Computed values

hexagonal Li3Sn4Zn2 (P63/mmc), (11-20) facet
functional: DFT-r2SCAN
remark: perhaps lowered by a distortion
γ_surf: 0.40 J/m^2

tetragonal Au2SnTm2 (P42/mnm)
functional: DFT-r2SCAN
remark: 4f moments left out
net magnetization: 0.00 Bohr magnetons per atom

monoclinic K2LiO4V (P21/c)
functional: DFT-PBEsol
net magnetization: 0.00 Bohr magnetons per atom

orthorhombic Ag3PS4 (Pmn21)
functional: DFT-r2SCAN
modulus of rigidity: 11 GPa
tensile modulus: 32 GPa